Simulation summary

[ωB97X-D3(BJ)] abstraction reaction SiH(CH3)3 + NH2 → Si(CH3)3 + NH3 in the gas phase: interatomic distance R(N-H) of the newly created bond in the second product = 1.01 Å, Mayer bond order of the new N-H bond in the second product = 1.00, partial atomic charge of nitrogen in the second product (Hirshfeld method) = -0.33 e
[ωB97X-D3(BJ)] oxidative addition (OA) saddle point of the gas-phase reaction RhH(PF3)3 + NH3 → RhH2(NH2)(PF3)3, singlet path: N···H separation in the bond undergoing cleavage = 1.58 Å, Mayer bond order of the scissile nitrogen–hydrogen bond = 0.20, d(Rh–N) of the forming bond = 2.14 Å, MBO of the forming Rh–N bond = 0.73, d(Rh–H) of the forming bond = 1.58 Å, MBO of the forming Rh–H bond = 0.69